compound & space group & case & theory & remark & result & expt. \\
\hline
ZnPd3Sc4 & P4/mmm, No. 123 & - & BEEF-vdW & doubtful & density of electronic states g(E) within roughly 0.2 eV on either side of the Fermi level 0.754 states/eV per atom & - \\
Fe2Y3B2N3 & I4/mmm, No. 139 & spin-unpolarized & optB86b-vdW & - & density of electronic states g(E) within roughly 0.2 eV on either side of the Fermi level 0.530 states/eV per atom & - \\
Cu3S2Se & R3m, No. 160 & - & r²SCAN & - & density of electronic states g(E) within roughly 0.2 eV on either side of the Fermi level 0.781 states/eV per atom; Voigt–Reuss–Hill shear modulus 17.30 GPa; E_Hill 48.62 GPa; elastic stiffness c11 101.5 GPa; elastic stiffness c12 74.63 GPa; elastic stiffness c13 70.73 GPa & - \\
TiTe3 & P4/mmm, No. 123 & (110) plane strained biaxially by -2% & r²SCAN & - & density of electronic states g(E) within roughly 0.2 eV on either side of the Fermi level 0.498 states/eV per atom; mean Fermi velocity ⟨vF⟩ 7.546 10⁵ m/s; spin polarization P close to the Fermi level 46.93 %; max. atomic spin moment ms 1.647 μB; strain energy per atom 11.09 meV/atom; average in-plane stress (tensile positive) -2.864 GPa & - \\
Al5FeHf & P4/mmm, No. 123 & under 10 GPa & HSE & - & density of electronic states g(E) within roughly 0.2 eV on either side of the Fermi level 0.270 states/eV per atom & - \\
CSe2 & P63/mmc, No. 194 & - & DFT-LDA & doubtful: it relaxed to a cell whose proportions differ from the given one's by over 8% & density of electronic states g(E) within roughly 0.2 eV on either side of the Fermi level 0.598 states/eV per atom; ΔE (vs. Cmce phase) 624.2 meV/atom & - \\
Hf2Nb3Te4 & Cm & +3.6% shear strain between [001] and [010] & SG4 & - & density of electronic states g(E) within roughly 0.2 eV on either side of the Fermi level 0.434 states/eV per atom & - \\
PbSn4Si3 & Amm2, No. 38 & - & r²SCAN & - & density of electronic states g(E) within roughly 0.2 eV on either side of the Fermi level 0.062 states/eV per atom & - \\
SnPtZr6 & Pm-3, No. 200 & - & HSE & - & density of electronic states g(E) within roughly 0.2 eV on either side of the Fermi level 0.792 states/eV per atom & - \\
VTa2WC3 & R3m, No. 160 & - & r²SCAN & - & density of electronic states g(E) within roughly 0.2 eV on either side of the Fermi level 0.402 states/eV per atom & - \\
Ni5Mn3 & Cmmm, No. 65 & uniaxial [010] strain of +2% & SOGGA & - & density of electronic states g(E) within roughly 0.2 eV on either side of the Fermi level 0.816 states/eV per atom; spin polarization P close to the Fermi level 16.52 %; max. atomic spin moment ms 3.309 μB & - \\
ZnAg3 & Pm-3m & - & vdW-DF-cx & - & density of electronic states g(E) within roughly 0.2 eV on either side of the Fermi level 0.258 states/eV per atom; mean Fermi velocity ⟨vF⟩ 12.25 10⁵ m/s; Voigt–Reuss–Hill shear modulus 35.16 GPa; E_Hill 95.70 GPa; elastic stiffness c11 134.5 GPa; elastic stiffness c12 104.6 GPa & - \\
Cd2Sn2S3Te & P4mm, No. 99 & - & SCAN & - & density of electronic states g(E) within roughly 0.2 eV on either side of the Fermi level 0.075 states/eV per atom & - \\
Sc3Pt4Zn2 & C2/m & - & GGA-PBEsol & - & density of electronic states g(E) within roughly 0.2 eV on either side of the Fermi level 0.425 states/eV per atom; Voigt–Reuss–Hill shear modulus 42.08 GPa; E_Hill 114.4 GPa; νH 0.359; longitudinal sound velocity vl (polycrystalline) 4.047 km s⁻¹; polycrystalline transverse sound velocity 1.897 km s⁻¹ & - \\
double perovskite AgKCs2F6 & - & - & GGA-PBEsol & doubtful: the average over energy may be far from the value at the Fermi level itself, and can even change the other way & density of electronic states g(E) within roughly 0.2 eV on either side of the Fermi level 1.028 states/eV per atom & - \\
Al4Pt2Mo2Ti & C222, No. 21 & under 4 GPa & optPBE-vdW & - & density of electronic states g(E) within roughly 0.2 eV on either side of the Fermi level 0.852 states/eV per atom & - \\
face-centered tetragonal In & - & - & r²SCAN & - & density of electronic states g(E) within roughly 0.2 eV on either side of the Fermi level 0.430 states/eV per atom; mean Fermi velocity ⟨vF⟩ 15.70 10⁵ m/s & - \\
Cu5Al2Ni & Pmmm, No. 47 & - & r²SCAN & - & density of electronic states g(E) within roughly 0.2 eV on either side of the Fermi level 0.366 states/eV per atom & - \\
Ti3TaCo4 & P4/mmm & - & GGA-PBEsol & - & density of electronic states g(E) within roughly 0.2 eV on either side of the Fermi level 1.113 states/eV per atom & - \\
Zn4Cu2La3 & C2/m, No. 12 & sheared by +3.6% between the [100] and [010] axes & HISS & - & density of electronic states g(E) within roughly 0.2 eV on either side of the Fermi level 0.656 states/eV per atom; strain energy per atom 1.369 meV/atom; shear component of the stress tensor 0.607 GPa & - \\
NiMn4Ta5 & P4/mmm, No. 123 & under 4 GPa & r²SCAN-L & - & density of electronic states g(E) within roughly 0.2 eV on either side of the Fermi level 0.582 states/eV per atom & - \\
Co5Pd & P-3m1 & on the lattice of Ir5Pd & GGA-PBEsol & - & density of electronic states g(E) within roughly 0.2 eV on either side of the Fermi level 1.341 states/eV per atom; spin polarization P close to the Fermi level -73.36 %; max. atomic spin moment ms 1.900 μB & - \\
ZrMoCSi & R3m, No. 160 & under 3 GPa & vdW-DF & - & density of electronic states g(E) within roughly 0.2 eV on either side of the Fermi level 0.358 states/eV per atom; mean Fermi velocity ⟨vF⟩ 2.833 10⁵ m/s & - \\
CaSrP4 & C2, No. 5 & under 1 GPa & GGA-PBEsol & doubtful: the k-mesh, or the interpolation on it, may be too coarse & density of electronic states g(E) within roughly 0.2 eV on either side of the Fermi level 0.266 states/eV per atom & - \\
V2B & I4/mcm, No. 140 & under 20 GPa & r²SCAN & - & density of electronic states g(E) within roughly 0.2 eV on either side of the Fermi level 0.531 states/eV per atom & - \\
GaInAg2La4 & R-3m, No. 166 & - & BEEF-vdW & - & density of electronic states g(E) within roughly 0.2 eV on either side of the Fermi level 1.105 states/eV per atom & - \\
Ru5MoTaW & Cm, No. 8 & - & TM & - & density of electronic states g(E) within roughly 0.2 eV on either side of the Fermi level 0.894 states/eV per atom & - \\
Fe3Al & Fm-3m & +1% biaxial strain in the (111) plane & PBEsol+SOC & - & density of electronic states g(E) within roughly 0.2 eV on either side of the Fermi level 0.885 states/eV per atom; max. atomic spin moment ms 2.331 μB; largest single-atom μ_orb (magnitude) 0.063 μB & unstrained Fe3Al (Fm-3m): ordered moment = 2.14 μB (for Fe, Fe I site) \\
Ga3BN3P & Cm, No. 8 & - & BEEF-vdW & - & density of electronic states g(E) within roughly 0.2 eV on either side of the Fermi level 0.033 states/eV per atom & - \\
SnIr2LaSi & I4mm, No. 107 & in the LaIr2GeSi lattice & HSE & - & density of electronic states g(E) within roughly 0.2 eV on either side of the Fermi level 0.263 states/eV per atom & - \\
Al5Ni4Ti & P4/mmm, No. 123 & - & WC & - & density of electronic states g(E) within roughly 0.2 eV on either side of the Fermi level 0.501 states/eV per atom & - \\
InSb & P63/mmc, No. 194 & in the InAs lattice & HSE & - & density of electronic states g(E) within roughly 0.2 eV on either side of the Fermi level 0.302 states/eV per atom; mean Fermi velocity ⟨vF⟩ 11.20 10⁵ m/s & - \\